First-principles data

Lu₃Zn₂Ga (space group P4/mmm), keeping the Y₃Zn₂Ga lattice / optB88-vdW / density of states within about 0.2 eV of the Fermi level: 0.773 states/eV per atom
WO₂ (space group Fm3̄m), at 5 GPa / DFT-LDA / density of states within about 0.2 eV of the Fermi level: 1.296 states/eV per atom / mean Fermi velocity: 2.250 10⁵ m/s
MoIr₂Ga (space group P4/mmm) / WC / density of states within about 0.2 eV of the Fermi level: 0.419 states/eV per atom / mean Fermi velocity: 5.920 10⁵ m/s
AgZr3 (space group P-6m2) / WC / density of states within about 0.2 eV of the Fermi level: 1.050 states/eV per atom / mean Fermi velocity: 3.320 10⁵ m/s